Calculated properties

r2SCAN predicts that Hf3Co2In3 in P-62m has an average Bader volume per Hf atom of 15.1 Å^3, an average Bader volume per Co atom of 17.7 Å^3 and an average Bader volume per In atom of 22.6 Å^3.

r2SCAN predicts that Sr2CuPuS5 in Cmc21 has an average Bader volume per Sr atom of 18.6 Å^3, an average Bader volume per Cu atom of 12.8 Å^3, an average Bader volume per Pu atom of 18.5 Å^3 and an average Bader volume per S atom of 28.6 Å^3.

r2SCAN predicts that Ta7Mo in C2/m has an average Bader volume per Ta atom of 17.6 Å^3 and an average Bader volume per Mo atom of 18.5 Å^3.

r2SCAN gives ZnGa5Al4 in C2/m an average Bader volume per Zn atom of 18.1 Å^3, an average Bader volume per Ga atom of 21.0 Å^3 and an average Bader volume per Al atom of 13.7 Å^3.

r²SCAN+rVV10 predicts that C9H10HoNO9 in P-1 has an average Bader volume per N atom of 13.2 Å^3, an average Bader volume per H atom of 4.1 Å^3, an average Bader volume per Ho atom of 12.5 Å^3, an average Bader volume per C atom of 7.7 Å^3 and an average Bader volume per O atom of 15.9 Å^3.

r2SCAN gives Cr2N in Pbcn an average Bader volume per Cr atom of 10.9 Å^3 and an average Bader volume per N atom of 9.5 Å^3.

r²SCAN+rVV10 predicts that K2CeNp2S6 in C2/m has an average Bader volume per K atom of 22.0 Å^3, an average Bader volume per Ce atom of 19.3 Å^3, an average Bader volume per Np atom of 20.6 Å^3 and an average Bader volume per S atom of 34.3 Å^3.

r2SCAN predicts that Rh2HfAl in I4/mmm has an average Bader volume per Rh atom of 20.7 Å^3, an average Bader volume per Hf atom of 12.1 Å^3 and an average Bader volume per Al atom of 7.8 Å^3.

r2SCAN gives Sr2MgNpS5 in Cmc21 an average Bader volume per Sr atom of 19.1 Å^3, an average Bader volume per Mg atom of 6.1 Å^3, an average Bader volume per Np atom of 19.2 Å^3 and an average Bader volume per S atom of 31.3 Å^3.

r2SCAN predicts that HfZr8 in I4/mmm has an average Bader volume per Hf atom of 27.0 Å^3 and an average Bader volume per Zr atom of 22.8 Å^3.

r2SCAN gives Ca2CoGa4Ge2 in I4/mmm an average Bader volume per Ca atom of 14.3 Å^3, an average Bader volume per Co atom of 14.4 Å^3, an average Bader volume per Ga atom of 16.3 Å^3 and an average Bader volume per Ge atom of 31.2 Å^3.

r2SCAN gives CrMn2Si6 in C222 an average Bader volume per Cr atom of 9.9 Å^3, an average Bader volume per Mn atom of 10.4 Å^3 and an average Bader volume per Si atom of 12.3 Å^3.

r2SCAN gives LaIrIn in P-62m an average Bader volume per La atom of 21.4 Å^3, an average Bader volume per Ir atom of 27.4 Å^3 and an average Bader volume per In atom of 20.9 Å^3.

r²SCAN+U predicts that BaDy2MnO5 in Pnma has an average Bader volume per Ba atom of 23.2 Å^3, an average Bader volume per Dy atom of 13.1 Å^3, an average Bader volume per Mn atom of 10.1 Å^3 and an average Bader volume per O atom of 13.5 Å^3.

r2SCAN gives Ni6ZnAl in P-6m2 an average Bader volume per Ni atom of 12.1 Å^3, an average Bader volume per Zn atom of 10.4 Å^3 and an average Bader volume per Al atom of 5.2 Å^3.

r2SCAN gives Y12Co5Sb in Immm an average Bader volume per Y atom of 20.5 Å^3, an average Bader volume per Co atom of 28.4 Å^3 and an average Bader volume per Sb atom of 46.6 Å^3.

r2SCAN gives PbPdSi(P2O7)2 in P21/m an average Bader volume per Pb atom of 21.7 Å^3, an average Bader volume per Pd atom of 18.1 Å^3, an average Bader volume per Si atom of 2.4 Å^3, an average Bader volume per P atom of 2.8 Å^3 and an average Bader volume per O atom of 14.1 Å^3.

r2SCAN predicts that La3Ag4Zn4 in Immm has an average Bader volume per La atom of 24.0 Å^3, an average Bader volume per Ag atom of 24.0 Å^3 and an average Bader volume per Zn atom of 20.1 Å^3.

r2SCAN gives Ba2In2Al in C2/m an average Bader volume per Ba atom of 32.5 Å^3, an average Bader volume per In atom of 42.1 Å^3 and an average Bader volume per Al atom of 26.4 Å^3.

r2SCAN predicts that CrFe4 in Fmmm has an average Bader volume per Cr atom of 11.2 Å^3 and an average Bader volume per Fe atom of 11.6 Å^3.

r2SCAN predicts that zircon-type GdVO4 has an average Bader volume per Gd atom of 13.9 Å^3, an average Bader volume per V atom of 7.5 Å^3 and an average Bader volume per O atom of 15.3 Å^3.

r2SCAN gives La6In5Ga in Cmmm an average Bader volume per La atom of 26.2 Å^3, an average Bader volume per In atom of 35.0 Å^3 and an average Bader volume per Ga atom of 31.7 Å^3.

r²SCAN+rVV10 gives Sr3In2As4 in Pnnm an average Bader volume per Sr atom of 20.0 Å^3, an average Bader volume per In atom of 23.2 Å^3 and an average Bader volume per As atom of 37.6 Å^3.

r2SCAN predicts that Ni2AuIn in I-4m2 has an average Bader volume per Ni atom of 12.3 Å^3, an average Bader volume per Au atom of 18.9 Å^3 and an average Bader volume per In atom of 14.4 Å^3.

r²SCAN+rVV10 gives Rb2ThI5Cl in I4mm an average Bader volume per Rb atom of 34.0 Å^3, an average Bader volume per Th atom of 21.9 Å^3, an average Bader volume per I atom of 53.7 Å^3 and an average Bader volume per Cl atom of 39.3 Å^3.

r²SCAN+rVV10 predicts that Sc2BiSb in P63/mmc has an average Bader volume per Sc atom of 12.5 Å^3, an average Bader volume per Bi atom of 40.5 Å^3 and an average Bader volume per Sb atom of 39.2 Å^3.

r²SCAN+U predicts that CuSn(PO4)2 in P21/m has an average Bader volume per Cu atom of 9.9 Å^3, an average Bader volume per Sn atom of 10.1 Å^3, an average Bader volume per P atom of 2.8 Å^3 and an average Bader volume per O atom of 14.7 Å^3.

r²SCAN+rVV10 gives C12H16O2 in P21/c an average Bader volume per C atom of 7.7 Å^3, an average Bader volume per H atom of 6.4 Å^3 and an average Bader volume per O atom of 18.0 Å^3.

r2SCAN gives CaSc2Se4 in Cmcm an average Bader volume per Ca atom of 14.1 Å^3, an average Bader volume per Sc atom of 10.8 Å^3 and an average Bader volume per Se atom of 32.7 Å^3.

r2SCAN predicts that ThIrIn5 in P4/mmm has an average Bader volume per Th atom of 24.5 Å^3, an average Bader volume per Ir atom of 24.9 Å^3 and an average Bader volume per In atom of 23.6 Å^3.

r²SCAN+rVV10 gives Na2AgYBr6 in R3 an average Bader volume per Na atom of 9.5 Å^3, an average Bader volume per Ag atom of 20.6 Å^3, an average Bader volume per Y atom of 14.8 Å^3 and an average Bader volume per Br atom of 39.2 Å^3.

r2SCAN predicts that Ca2C2I in P-1 has an average Bader volume per Ca atom of 14.2 Å^3, an average Bader volume per C atom of 18.6 Å^3 and an average Bader volume per I atom of 47.5 Å^3.